LAK on r2SCAN geometries predicts that an In atom (bonded to 5 O; 2.32 Å from the defect) at an O vacancy (charge +2; the missing O was bonded to 4 In; nearest metals In at 2.3 Å, In at 2.3 Å, In at 2.5 Å, In at 2.7 Å and Ga at 3.8 Å) in indium gallium oxide (amorphous, 2 In per 1 Ga) (remark: such values missed their lab check, which had only other elements; a learned potential made the glass) has a quadrupole coupling C_Q of ¹¹⁵In of -217 MHz.

LAK on r2SCAN geometries predicts that an In atom (with a share of the trapped electrons; neighbours O at 2.12, 2.13, 2.21 and 2.27 Å; nearest metal In at 2.83 Å; 1.78 Å from the defect) at an O vacancy with one H 3.5 Å away (charge -1; as H on metal; the missing O was bonded to 3 In and 1 Ga; the metals nearest to the vacant site are In at 1.6 Å, In at 1.8 Å, In at 2.2 Å, Zn at 3.5 Å and Ga at 3.6 Å) in amorphous InGaZnO4 (remark: such values missed their lab check, which had only other elements; a learned potential made the glass; metals trap two of the electrons, and in HSE06 such forms are almost never as stable as charge +1) has a quadrupole coupling C_Q of ¹¹⁵In of -123 MHz and a field-gradient asymmetry η of 0.64.

LAK on r2SCAN geometries gives an In atom (bonded to 6 O; 2.44 Å from the defect) at an O vacancy holding one H (charge +1; as H on metal; the missing O was bonded to 4 In; nearest metals In at 2.0 Å, In at 2.4 Å, In at 2.4 Å, In at 2.9 Å and In at 3.4 Å) in amorphous In-Zn oxide (In:Zn = 5:1) (remark: such values missed their lab check, which had only other elements; a learned potential made the glass) a quadrupole coupling C_Q of ¹¹⁵In of 174 MHz.

LAK on r2SCAN geometries predicts that an In atom (bonded to 5 O and 1 H; to 6 O without the defect; 2.20 Å from the defect) at an O vacancy holding one H (charge +1; as H on metal; the missing O was bonded to 4 In; nearest metals In at 2.0 Å, In at 2.1 Å, In at 2.2 Å, In at 2.9 Å and In at 3.5 Å) in amorphous In2O3 (remark: such values missed their lab check, which had only other elements; a learned potential made the glass) has a quadrupole coupling C_Q of ¹¹⁵In of -214 MHz.

DFT (r2SCAN) predicts that an In atom (bonded to 5 O; 2.85 Å from the defect) at interstitial H (charge -1; as a hydroxyl; nearest metals In at 2.6 Å, In at 2.6 Å, In at 2.9 Å, In at 3.2 Å and In at 3.5 Å) in indium gallium oxide (amorphous, 3 In per 1 Ga) (remark: such values missed their lab check, which had only other elements; a learned potential made the glass; metals trap two of the electrons, and in HSE06 such forms are almost never as stable as charge +1; the sign means little, as η is near 1) has a quadrupole coupling C_Q of ¹¹⁵In of 248 MHz and a field-gradient asymmetry η of 0.92.

HSE06 on r2SCAN geometries gives an In atom (bonded to 5 O at 2.09 to 2.25 Å) in a-InGaZnO (In:Ga:Zn = 2:1:3) (defect-free, quenched sample 4) (remark: such values missed their lab check, which had only other elements; a learned potential made the glass; the sign means little, as η is near 1) a quadrupole coupling C_Q of ¹¹⁵In of 169 MHz.

LAK on r2SCAN geometries gives an In atom (bonded to 6 O; 3.31 Å from the defect) at interstitial H (charge -1; as H on metal; nearest metals In at 1.8 Å, In at 1.9 Å, Zn at 3.0 Å, In at 3.2 Å and Ga at 3.2 Å) in a-InGaZnO (In:Ga:Zn = 3:2:1) (remark: such values missed their lab check, which had only other elements; a learned potential made the glass; usually not the lowest form at this charge; includes a lasting rearrangement of the glass; the sign means little, as η is near 1) a quadrupole coupling C_Q of ¹¹⁵In of -298 MHz.

HSE06 on r2SCAN geometries predicts that an In atom (bonded to 5 O; to 6 O without the defect; 3.78 Å from the defect) at an O vacancy holding one H (charge +1; as H on metal; the missing O was bonded to 1 In and 2 Zn; nearest metals Zn at 1.8 Å, Zn at 1.9 Å, In at 2.4 Å, In at 3.4 Å and Zn at 3.5 Å) in indium zinc oxide (amorphous, 1 In per 1 Zn) (remark: such values missed their lab check, which had only other elements; a learned potential made the glass) has a quadrupole coupling C_Q of ¹¹⁵In of 184 MHz.

DFT (r2SCAN) predicts that an In atom (bonded to 4 O and 1 H; to 5 O without the defect; 1.92 Å from the defect) at an O vacancy holding one H (charge -1; as H on metal; the missing O was bonded to 2 In and 2 Zn; nearest metals Zn at 1.8 Å, In at 1.8 Å, Zn at 2.3 Å, In at 2.3 Å and Zn at 3.3 Å) in indium zinc oxide (amorphous, 2 In per 1 Zn) (remark: such values missed their lab check, which had only other elements; a learned potential made the glass; the structure isn't a minimum in HSE06; it may ionize in a larger cell; metals trap two of the electrons, and in HSE06 such forms are almost never as stable as charge +1) has a quadrupole coupling C_Q of ¹¹⁵In of 263 MHz and a field-gradient asymmetry η of 0.30.

HSE06 on r2SCAN geometries gives an In atom (bonded to 5 O; to 6 O without the defect; 2.71 Å from the defect) at an O vacancy (charge 0; the missing O was bonded to 3 In and 2 Zn; nearest metals Zn at 1.6 Å, In at 1.9 Å, In at 2.4 Å, Zn at 2.4 Å and In at 2.7 Å) in indium zinc oxide (amorphous, 1 In per 2 Zn) (remark: such values missed their lab check, which had only other elements; a learned potential made the glass; includes a lasting rearrangement of the glass) a quadrupole coupling C_Q of ¹¹⁵In of -313 MHz.

HSE06 on r2SCAN geometries gives an In atom (bonded to 6 O; 3.74 Å from the defect) at an O vacancy holding two H (charge 0; as two H on metals; the missing O was bonded to 1 In and 2 Zn; nearest metals Zn at 1.9 Å, In at 2.1 Å, Zn at 2.1 Å, Zn at 2.8 Å and Zn at 3.0 Å) in a-InGaZnO (In:Ga:Zn = 5:1:6) (remark: such values missed their lab check, which had only other elements; a learned potential made the glass; includes a lasting rearrangement of the glass) a quadrupole coupling C_Q of ¹¹⁵In of 127 MHz.

LAK on r2SCAN geometries predicts that an In atom (bonded to 6 O; to 5 O without the defect; 2.84 Å from the defect) at an O vacancy (charge +2; the missing O was bonded to 4 In; nearest metals In at 2.2 Å, In at 2.4 Å, In at 2.6 Å, Ga at 2.7 Å and In at 2.8 Å) in a-InGaZnO (In:Ga:Zn = 2:3:1) (remark: such values missed their lab check, which had only other elements; a learned potential made the glass) has a quadrupole coupling C_Q of ¹¹⁵In of 360 MHz.

HSE06 on r2SCAN geometries gives an In atom (bonded to 6 O at 2.10 to 2.28 Å) in a-InGaZnO (In:Ga:Zn = 4:1:1) (defect-free, quenched sample 5) (remark: such values missed their lab check, which had only other elements; a learned potential made the glass) a quadrupole coupling C_Q of ¹¹⁵In of -216 MHz.

DFT (r2SCAN) predicts that an In atom (with a share of the trapped electrons; neighbours O at 2.09, 2.12, 2.14 and 2.60 Å; nearest metal Ga at 2.54 Å; 3.17 Å from the defect) at interstitial H (charge -1; as a hydroxyl; nearest metals Ga at 2.5 Å, In at 2.7 Å, Ga at 3.1 Å, In at 3.2 Å and Ga at 3.2 Å) in amorphous In-Ga oxide (In:Ga = 1:2) (remark: such values missed their lab check, which had only other elements; a learned potential made the glass; the structure isn't a minimum in HSE06; metals trap two of the electrons, and in HSE06 such forms are almost never as stable as charge +1; includes a lasting rearrangement of the glass) has a quadrupole coupling C_Q of ¹¹⁵In of 293 MHz and a field-gradient asymmetry η of 0.51.

DFT (r2SCAN) predicts that an In atom (bonded to 5 O at 2.07 to 2.28 Å) in amorphous In-Ga-Zn oxide (In:Ga:Zn = 10:1:1) (defect-free, quenched sample 5) (remark: such values missed their lab check, which had only other elements; a learned potential made the glass) has a quadrupole coupling C_Q of ¹¹⁵In of 267 MHz and a field-gradient asymmetry η of 0.02.

HSE06 on r2SCAN geometries predicts that an In atom (bonded to 5 O; to 6 O without the defect; 2.36 Å from the defect) at an O vacancy (charge 0; the missing O was bonded to 2 In and 2 Zn; nearest metals Zn at 1.4 Å, Zn at 1.5 Å, In at 2.4 Å, In at 2.6 Å and Zn at 3.6 Å) in a-InGaZnO (In:Ga:Zn = 3:1:1) (remark: such values missed their lab check, which had only other elements; a learned potential made the glass) has a quadrupole coupling C_Q of ¹¹⁵In of -234 MHz.